An atomically thin sheet of triclinic ZnPS3 (P-1) (2 layers) was studied in HSE06+D3, where its ionization potential (IP) equals 7.04 eV.
Within DFT-PBEsol, tetragonal TbNi2P2 (I4/mmm) is found to have a net magnetization of 1.18 μ_B/atom.
Ga2AlAs3 (Cc) was studied in DFT-r2SCAN, where its theoretical minimum direct energy gap equals 1.425 eV.
Hf at the Ta position (Hf_Ta) (site 1 of 2) in tetragonal Ta4W5Mo (P4/mmm) (1 in 16) was studied in SG4, where its density of electronic states g(E) within roughly 0.4 eV on either side of the Fermi level equals 0.636 states/eV per atom.
Within PET-OMat-S (machine-learned potential), the (100) facet of tetragonal Cu8Si (I4/mmm) (11.3 Å film) is found to have a surface energy γ of 1.61 J m⁻².
CaY4Rh5 (P4/mmm) was studied in DFT-PBEsol, where its bulk modulus equals 107 GPa.
Within DFT-PBEsol, neutral antisite Cr on the Al sublattice (Cr_Al) in cubic WCrFeAl (F-43m) (32-atom cell) is found to have an average outward displacement of the defect's nearest neighbors of -0.047 angstrom and a maximum change in position of a host atom of 0.122 angstrom.
N at the Se position (N_Se) (next to 1 Sn and 2 V) in monoclinic VSnS2Se2 (Cm) (1 in 12) was studied in r²SCAN+D3(BJ), where its density of electronic states g(E) within roughly 0.4 eV on either side of the Fermi level equals 0.361 states/eV per atom, its spin polarization near the Fermi level equals 58.49 %, its net spin magnetization integrated over the cell equals 5.019 μ_B and its largest local spin magnetic moment μ_spin equals 1.353 μ_B.
monoclinic RhNiSi4 (C2/m) was studied in MACE-MPA-0 (machine-learned potential), where its volume per atom equals 14.5 Å3/atom.
Within DFT-PBEsol, the (100) facet of tetragonal TiFePt2 (I4/mmm) (5.8 Å film) (remark: doubtful) is found to have a workfunction of 4.72 eV.
The (100) facet of monoclinic Fe2Pt4Ni3 (C2/m) (7.8 Å film) was studied in DFT-HSE06, where its density of electronic states g(E) within roughly 0.2 eV on either side of the Fermi level equals 0.321 states/eV per atom, its spin polarization near the Fermi level equals -16.85 % and its largest local spin magnetic moment μ_spin equals 3.718 μ_B.
monoclinic Mg2Pd3As2 (C2/m) was studied in DFT-PBEsol, where its Debye temperature from elastic constants equals 270.1 K.
Within DFT-PBEsol, cubic V4Co3Os (Im-3m) is found to have a magnetocrystalline anisotropy energy per unit volume (positive values favor an easy axis) of 0.000 MJ/m³, an orbital moment m_orb of the most strongly magnetic element of 0.045 μ_B, an energy of mixing ΔE_mix (reference states: VCo and VOs, both in space group Pm-3m) of -19.11 meV/atom, a VRH Poisson's ratio of 0.348, a longitudinal sound velocity vl (polycrystalline) of 6.078 km/s and a transverse wave speed cT in a polycrystalline solid of 2.938 km/s.
Within SevenNet-l3i5 (machine-learned potential), Ca2Pd2Au3 (C2/m) is found to have a volume per atom of 21.0 Å3/atom.
Within DFT-PBEsol, neutral B at an interstitial site (B_i) in tetragonal La3W2N6 (I4/mmm) (33-atom cell, from the pure elements) is found to have a formation energy of 1.30 eV.
Within DFT-HSE06, trigonal Sr3Ti2AlO9 (P-3m1) is found to have a density of electronic states g(E) within roughly 0.4 eV on either side of the Fermi level of 0.306 states/eV per atom.
A (100)-oriented slab of BaPd2Sb2 (about 7 Å thick, with Pt for the outermost Pd) was studied in DFT-HSE06 (remark: doubtful), where its workfunction equals 3.80 eV.
Within PET-OMat-S (machine-learned potential), the (100) surface of MnPt2Cu6 (C2/m) (10.5 Å film) (remark: not the ground state) is found to have a surface energy γ of 1.69 J m⁻².
Within DFT-r2SCAN, a neutral Al vacancy (site 2 of 2) in LiHAlPO5 (P-1) (36-atom cell) is found to have an average outward displacement of the defect's nearest neighbors of 0.112 angstrom and a maximum change in position of a host atom of 1.124 angstrom.
Within DFT-PBEsol, the (0001) facet of hexagonal Pt2Cu (P63/mmc) (19.7 Å film) (remark: doubtful) is found to have a density of electronic states g(E) within roughly 0.2 eV on either side of the Fermi level of 1.046 states/eV per atom.
monoclinic Ag6P2TeS7 (Pm) was studied in PET-OMat-S (machine-learned potential), where its isotropic shear modulus μ (Hill approximation) equals 13.53 GPa, its isotropic Young's modulus in the Voigt–Reuss–Hill (VRH) scheme equals 36.68 GPa, its maximum phonon frequency at Γ (simulation cell) equals 491.6 cm^-1, its energy of mixing ΔE_mix (reference states: Ag3PS4 and Ag3PTe4, both in space group Pmn21) equals 17.14 meV/atom, its VRH Poisson's ratio equals 0.355 and its longitudinal sound velocity vl (polycrystalline) equals 3.531 km/s.
The (11-20) facet of rhombohedral Ru5Co2 (R-3m) (4.0 Å film) was studied in DFT-r2SCAN, where its net magnetization equals 0.65 μ_B/atom.
The (101) surface of EuAgSeF (P4/nmm) (11.1 Å film) was studied in DFT-r2SCAN (remark: doubtful), where its workfunction equals 3.66 eV.
P substituting for S in PdPt3S4 (P42/m) (1 in 16) was studied in B1WC, where its theoretical max. energy gap near EF equals 0.813 eV and its theoretical HOMO-LUMO gap equals 0.000 eV.
Within PET-OMAD-S (machine-learned potential), Hf2Sn (I4/mmm) is found to have a formation energy from the elements of -0.37 eV per atom.
Within vdW-DF2, a neutral Nb vacancy (V_Nb) in orthorhombic Cs5Nb2S4Br9 (Immm) (40-atom cell) is found to have a net spin magnetization integrated over the cell of 1.01 μ_B and a largest local spin magnetic moment μ_spin of 0.320 μ_B.
Within DFT-r2SCAN, the (100) facet of orthorhombic Sn2SbSe4 (Fdd2) (6.9 Å film) is found to have a density of electronic states g(E) within roughly 0.2 eV on either side of the Fermi level of 0.372 states/eV per atom.
Within DFT (LDA), a neutral B vacancy in BaAlBO3F2 (P63/m) (48-atom cell, from the pure elements) (remark: doubtful: it includes the strain energy of another functional's geometry) is found to have a formation energy of 12.06 eV.
Within DFT-HSE06, the (110) surface of Ti2NbSb (P4/mmm) (4.9 Å film) (remark: doubtful: it includes the strain energy of another functional's geometry) is found to have a surface energy γ of 1.44 J m⁻².
Si substituting for Al in TiCu2Al (Fm-3m) (1 in 8) was studied in DFT (LDA), where its density of electronic states g(E) within roughly 0.4 eV on either side of the Fermi level equals 0.498 states/eV per atom.
orthorhombic Ta7NbPb (Imm2) was studied in r²SCAN+rVV10 (remark: doubtful: the cells may differ in a second way, such as a distortion that only some of them made, so their differences needn't come from the stated change), where its density of electronic states g(E) within roughly 0.4 eV on either side of the Fermi level equals 0.811 states/eV per atom and its energy of mixing ΔE_mix (reference states: Nb8Pb and Ta8Pb, both in space group I4/mmm) equals -2.268 meV/atom.
Within PET-MAD-S 1.6 (machine-learned potential), rhombohedral Pt3Te2 (R32) is found to have a volume per atom of 21.2 Å3/atom.